First-principles data

rev-vdW-DF2 predicts that the reaction RhF6* + Al* → RhF5* + AlF* on Rh(111) precovered with 11.9 Al per nm² (1.01 nm² cell) (remark: this method missed its lab check on clean surfaces' barriers; it may split as it lands; the surface itself rearranges; the layer rearranges into a higher form than its reference, and a lower one may exist; the search may have missed a lower arrangement of the layer; the saddle is mainly another motion than the bond's breaking; further bonds break past the saddle) has an Ea relative to separately adsorbed reactants of 0.33 eV.